DFT results

r2SCAN+rVV10 predicts that C5H4N2O3S2 [P-1] has a conduction-band density-of-states effective mass of 2.6 m_0, a conduction-band effective DOS at 300 K of 1.1e+20 cm⁻³, a splitting between the lowest and second-lowest conduction bands of 0.10 eV, an effective mass of a hole (m*$_{h}$) of 1.9 m_0, a density-of-states mass m$_{d}$* for holes of 3.0 m_0 and an effective DOS N$_{v}$ (T = 300 K) of 1.3e+20 cm⁻³.
r2SCAN+rVV10 predicts that InCuBa$_{4}$S$_{6}$ [P2$_{1}$/c] has a conduction-band density-of-states effective mass of 0.65 m_0, a conduction-band effective DOS at 300 K of 1.3e+19 cm⁻³, a splitting between the lowest and second-lowest conduction bands of 0.00 eV, an effective mass of a hole (m*$_{h}$) of 4.4 m_0, a density-of-states mass m$_{d}$* for holes of 5.0 m_0 and an effective DOS N$_{v}$ (T = 300 K) of 2.8e+20 cm⁻³.
r2SCAN+U+rVV10 predicts that Cs2RbTiBr6 [Pmmn] has a conduction-band density-of-states effective mass of 2.6 m_0, a conduction-band effective DOS at 300 K of 1e+20 cm⁻³, an energy offset of the next same-spin conduction band of 0.00 eV, an E$_{CBM}$(opposite spin) − E$_{CBM}$ of 0.66 eV, an effective mass of a hole (m*$_{h}$) of 6.2 m_0 and a density-of-states mass m$_{d}$* for holes of 3.0 m_0.
r2SCAN+U predicts that indium manganite [P6$_{3}$cm] has a conduction-band density-of-states effective mass of 0.63 m_0, a conduction-band effective DOS at 300 K of 1.3e+19 cm⁻³, an energy offset of the next same-spin conduction band of 0.00 eV, an E$_{CBM}$(opposite spin) − E$_{CBM}$ of 0.61 eV, an effective mass of a hole (m*$_{h}$) of 7.8 m_0 and a density-of-states mass m$_{d}$* for holes of 8.4 m_0.
r2SCAN+rVV10 predicts that Pu$_{2}$ScTl$_{3}$Se$_{6}$ [C2/m] has a conduction-band density-of-states effective mass of 16 m_0, a conduction-band effective DOS at 300 K of 1.6e+21 cm⁻³, an energy offset of the next same-spin conduction band of 0.00 eV, a density-of-states mass m$_{d}$* for holes of 17 m_0, an effective DOS N$_{v}$ (T = 300 K) of 1.8e+21 cm⁻³ and a VB1–VB2 splitting in the spin channel of the VBM of 0.00 eV.
r²SCAN predicts that calcium dicarbide [R$\bar{3}$m] has a conduction-band density-of-states effective mass of 1.7 m_0, a conduction-band effective DOS at 300 K of 5.7e+19 cm⁻³, a splitting between the lowest and second-lowest conduction bands of 1.33 eV, an effective mass of a hole (m*$_{h}$) of 1.0 m_0, a density-of-states mass m$_{d}$* for holes of 1.2 m_0 and an effective DOS N$_{v}$ (T = 300 K) of 3.1e+19 cm⁻³.
r2SCAN+rVV10 predicts that Mg$_{3}$Tl$_{4}$Cl$_{10}$ [I4/mmm] has a conduction-band density-of-states effective mass of 1.6 m_0, a conduction-band effective DOS at 300 K of 5e+19 cm⁻³, a splitting between the lowest and second-lowest conduction bands of 0.13 eV, an effective mass of a hole (m*$_{h}$) of 2.2 m_0, a density-of-states mass m$_{d}$* for holes of 5.3 m_0 and an effective DOS N$_{v}$ (T = 300 K) of 3.1e+20 cm⁻³.
r²SCAN predicts that SrCa2TeO6 [R-3] has a conduction-band density-of-states effective mass of 0.51 m_0, a conduction-band effective DOS at 300 K of 9e+18 cm⁻³, a splitting between the lowest and second-lowest conduction bands of 1.44 eV, an effective mass of a hole (m*$_{h}$) of 3.5 m_0, a density-of-states mass m$_{d}$* for holes of 7.6 m_0 and an effective DOS N$_{v}$ (T = 300 K) of 5.3e+20 cm⁻³.
r2SCAN+U predicts that USr$_{2}$Rb$_{3}$O$_{6}$ [C2/m] has a conduction-band density-of-states effective mass of 1.7 m_0, a conduction-band effective DOS at 300 K of 5.5e+19 cm⁻³, an energy offset of the next same-spin conduction band of 0.15 eV, an E$_{CBM}$(opposite spin) − E$_{CBM}$ of 0.16 eV, a density-of-states mass m$_{d}$* for holes of 22 m_0 and an effective DOS N$_{v}$ (T = 300 K) of 2.7e+21 cm⁻³.
r²SCAN predicts that LuCmV$_{2}$O$_{8}$ [I$\bar{4}$m2] has a conduction-band density-of-states effective mass of 0.71 m_0, a conduction-band effective DOS at 300 K of 1.5e+19 cm⁻³, an energy offset of the next same-spin conduction band of 0.51 eV, an E$_{CBM}$(opposite spin) − E$_{CBM}$ of 0.10 eV, an effective mass of a hole (m*$_{h}$) of 9.7 m_0 and a density-of-states mass m$_{d}$* for holes of 11 m_0.
r2SCAN+rVV10 gives YLaTl$_{2}$S$_{4}$ [P2/m] a conduction-band density-of-states effective mass of 1.8 m_0, a conduction-band effective DOS at 300 K of 6e+19 cm⁻³, a splitting between the lowest and second-lowest conduction bands of 0.00 eV, an effective mass of a hole (m*$_{h}$) of 0.41 m_0, a density-of-states mass m$_{d}$* for holes of 0.44 m_0 and an effective DOS N$_{v}$ (T = 300 K) of 7.2e+18 cm⁻³.
r²SCAN predicts that RuSr$_{2}$KO$_{5}$ [Immm] has a conduction-band density-of-states effective mass of 11 m_0, a conduction-band effective DOS at 300 K of 8.9e+20 cm⁻³, an energy offset of the next same-spin conduction band of 0.00 eV, an effective mass of a hole (m*$_{h}$) of 6.7 m_0, a density-of-states mass m$_{d}$* for holes of 11 m_0 and an effective DOS N$_{v}$ (T = 300 K) of 9.1e+20 cm⁻³.
r²SCAN predicts that AgP4N7 [Pmn21] has a conduction-band density-of-states effective mass of 1.3 m_0, a conduction-band effective DOS at 300 K of 3.7e+19 cm⁻³, a splitting between the lowest and second-lowest conduction bands of 0.16 eV, an effective mass of a hole (m*$_{h}$) of 4.2 m_0, a density-of-states mass m$_{d}$* for holes of 8.0 m_0 and an effective DOS N$_{v}$ (T = 300 K) of 5.7e+20 cm⁻³.
r2SCAN+U gives VCr$_{2}$AlO$_{6}$ [R3] a conduction-band density-of-states effective mass of 15 m_0, a conduction-band effective DOS at 300 K of 1.5e+21 cm⁻³, an energy offset of the next same-spin conduction band of 0.80 eV, an E$_{CBM}$(opposite spin) − E$_{CBM}$ of 0.73 eV, an effective mass of a hole (m*$_{h}$) of 7.1 m_0 and a density-of-states mass m$_{d}$* for holes of 12 m_0.
r²SCAN predicts that magnesium heptaboride [Imma] has a conduction-band density-of-states effective mass of 2.2 m_0, a conduction-band effective DOS at 300 K of 8.1e+19 cm⁻³, a splitting between the lowest and second-lowest conduction bands of 0.60 eV, an effective mass of a hole (m*$_{h}$) of 1.0 m_0, a density-of-states mass m$_{d}$* for holes of 2.2 m_0 and an effective DOS N$_{v}$ (T = 300 K) of 8.4e+19 cm⁻³.
r2SCAN+rVV10 predicts that Cd$_{2}$Cs$_{2}$Te$_{2}$Se [C2/m] has a conduction-band density-of-states effective mass of 1.0 m_0, a conduction-band effective DOS at 300 K of 2.6e+19 cm⁻³, a splitting between the lowest and second-lowest conduction bands of 0.63 eV, an effective mass of a hole (m*$_{h}$) of 1.0 m_0, a density-of-states mass m$_{d}$* for holes of 1.8 m_0 and an effective DOS N$_{v}$ (T = 300 K) of 5.9e+19 cm⁻³.
r2SCAN+rVV10 gives C11H10Cl2N2O9 [P21212] a conduction-band density-of-states effective mass of 5.0 m_0, a conduction-band effective DOS at 300 K of 2.8e+20 cm⁻³, a splitting between the lowest and second-lowest conduction bands of 0.00 eV, an effective mass of a hole (m*$_{h}$) of 31 m_0, a density-of-states mass m$_{d}$* for holes of 20 m_0 and an effective DOS N$_{v}$ (T = 300 K) of 2.2e+21 cm⁻³.
r²SCAN predicts that ferruccite (sodium borofluoride) has a conduction-band density-of-states effective mass of 0.63 m_0, a conduction-band effective DOS at 300 K of 1.3e+19 cm⁻³, a splitting between the lowest and second-lowest conduction bands of 2.94 eV, an effective mass of a hole (m*$_{h}$) of 8.0 m_0, a density-of-states mass m$_{d}$* for holes of 12 m_0 and an effective DOS N$_{v}$ (T = 300 K) of 1.1e+21 cm⁻³.
r²SCAN gives Li3PaSe4 [P2/c] a conduction-band density-of-states effective mass of 17 m_0, a conduction-band effective DOS at 300 K of 1.7e+21 cm⁻³, a splitting between the lowest and second-lowest conduction bands of 0.00 eV, an effective mass of a hole (m*$_{h}$) of 1.1 m_0, a density-of-states mass m$_{d}$* for holes of 3.1 m_0 and an effective DOS N$_{v}$ (T = 300 K) of 1.4e+20 cm⁻³.
r²SCAN gives copper(II) monofluorophosphate [P$\bar{1}$] a conduction-band density-of-states effective mass of 13 m_0, a conduction-band effective DOS at 300 K of 1.1e+21 cm⁻³, an energy offset of the next same-spin conduction band of 0.01 eV, an effective mass of a hole (m*$_{h}$) of 41 m_0, a density-of-states mass m$_{d}$* for holes of 16 m_0 and an effective DOS N$_{v}$ (T = 300 K) of 1.6e+21 cm⁻³.
r2SCAN+rVV10 predicts that RuK$_{2}$Br$_{4}$Cl$_{2}$ [C2/m] has a conduction-band density-of-states effective mass of 11 m_0, a conduction-band effective DOS at 300 K of 9.4e+20 cm⁻³, an energy offset of the next same-spin conduction band of 0.00 eV, an effective mass of a hole (m*$_{h}$) of 2.5 m_0, a density-of-states mass m$_{d}$* for holes of 3.9 m_0 and an effective DOS N$_{v}$ (T = 300 K) of 1.9e+20 cm⁻³.
r2SCAN+rVV10 predicts that CsYAs2S7 [C2] has a conduction-band density-of-states effective mass of 0.73 m_0, a conduction-band effective DOS at 300 K of 1.6e+19 cm⁻³, a splitting between the lowest and second-lowest conduction bands of 0.57 eV, an effective mass of a hole (m*$_{h}$) of 2.9 m_0, a density-of-states mass m$_{d}$* for holes of 2.9 m_0 and an effective DOS N$_{v}$ (T = 300 K) of 1.2e+20 cm⁻³.
r2SCAN+U predicts that Sr2EuFeO5 [Fmmm] has a conduction-band density-of-states effective mass of 12 m_0, a conduction-band effective DOS at 300 K of 1e+21 cm⁻³, an energy offset of the next same-spin conduction band of 0.08 eV, an effective mass of a hole (m*$_{h}$) of 2.8 m_0, a density-of-states mass m$_{d}$* for holes of 2.3 m_0 and an effective DOS N$_{v}$ (T = 300 K) of 8.9e+19 cm⁻³.
r2SCAN+rVV10 gives K3AlP2 [P-1] a conduction-band density-of-states effective mass of 0.35 m_0, a conduction-band effective DOS at 300 K of 5.1e+18 cm⁻³, a splitting between the lowest and second-lowest conduction bands of 0.55 eV, an effective mass of a hole (m*$_{h}$) of 4.3 m_0, a density-of-states mass m$_{d}$* for holes of 5.7 m_0 and an effective DOS N$_{v}$ (T = 300 K) of 3.4e+20 cm⁻³.
r²SCAN gives NbZrO$_{4}$F [P222$_{1}$] a conduction-band density-of-states effective mass of 3.9 m_0, a conduction-band effective DOS at 300 K of 1.9e+20 cm⁻³, a splitting between the lowest and second-lowest conduction bands of 0.07 eV, an effective mass of a hole (m*$_{h}$) of 2.1 m_0, a density-of-states mass m$_{d}$* for holes of 2.8 m_0 and an effective DOS N$_{v}$ (T = 300 K) of 1.2e+20 cm⁻³.
r2SCAN+U predicts that VNbO$_{4}$ [P2$_{1}$/c] has a conduction-band density-of-states effective mass of 5.3 m_0, a conduction-band effective DOS at 300 K of 3e+20 cm⁻³, an energy offset of the next same-spin conduction band of 0.00 eV, an E$_{CBM}$(opposite spin) − E$_{CBM}$ of 0.50 eV, an effective mass of a hole (m*$_{h}$) of 16 m_0 and a density-of-states mass m$_{d}$* for holes of 14 m_0.
r²SCAN gives Tl$_{3}$SeO$_{4}$F [P$\bar{4}$3m] a conduction-band density-of-states effective mass of 0.35 m_0, a conduction-band effective DOS at 300 K of 5.2e+18 cm⁻³, a splitting between the lowest and second-lowest conduction bands of 1.45 eV, an effective mass of a hole (m*$_{h}$) of 1.3 m_0, a density-of-states mass m$_{d}$* for holes of 4.8 m_0 and an effective DOS N$_{v}$ (T = 300 K) of 2.7e+20 cm⁻³.
r²SCAN predicts that Sc$_{2}$CaBaF$_{10}$ [I4/mmm] has a conduction-band density-of-states effective mass of 26 m_0, a conduction-band effective DOS at 300 K of 3.3e+21 cm⁻³, a splitting between the lowest and second-lowest conduction bands of 0.00 eV, an effective mass of a hole (m*$_{h}$) of 27 m_0, a density-of-states mass m$_{d}$* for holes of 27 m_0 and an effective DOS N$_{v}$ (T = 300 K) of 3.6e+21 cm⁻³.
r2SCAN+rVV10 gives K2CaI2Br2 [Immm] a conduction-band density-of-states effective mass of 0.59 m_0, a conduction-band effective DOS at 300 K of 1.1e+19 cm⁻³, a splitting between the lowest and second-lowest conduction bands of 0.61 eV, an effective mass of a hole (m*$_{h}$) of 1.1 m_0, a density-of-states mass m$_{d}$* for holes of 1.9 m_0 and an effective DOS N$_{v}$ (T = 300 K) of 6.6e+19 cm⁻³.
r2SCAN+rVV10 predicts that Ba4WN4Cl2 [P21/m] has a conduction-band density-of-states effective mass of 0.76 m_0, a conduction-band effective DOS at 300 K of 1.7e+19 cm⁻³, a splitting between the lowest and second-lowest conduction bands of 0.05 eV, an effective mass of a hole (m*$_{h}$) of 2.8 m_0, a density-of-states mass m$_{d}$* for holes of 6.7 m_0 and an effective DOS N$_{v}$ (T = 300 K) of 4.4e+20 cm⁻³.
r2SCAN+rVV10 predicts that ZrK$_{2}$Cl$_{4}$F$_{2}$ [C2/m] has a conduction-band density-of-states effective mass of 4.3 m_0, a conduction-band effective DOS at 300 K of 2.2e+20 cm⁻³, a splitting between the lowest and second-lowest conduction bands of 0.87 eV, an effective mass of a hole (m*$_{h}$) of 1.7 m_0, a density-of-states mass m$_{d}$* for holes of 2.4 m_0 and an effective DOS N$_{v}$ (T = 300 K) of 9.3e+19 cm⁻³.
r²SCAN predicts that K2SrCdF6 [P21/c] has a conduction-band density-of-states effective mass of 0.58 m_0, a conduction-band effective DOS at 300 K of 1.1e+19 cm⁻³, a splitting between the lowest and second-lowest conduction bands of 1.28 eV, an effective mass of a hole (m*$_{h}$) of 3.4 m_0, a density-of-states mass m$_{d}$* for holes of 13 m_0 and an effective DOS N$_{v}$ (T = 300 K) of 1.2e+21 cm⁻³.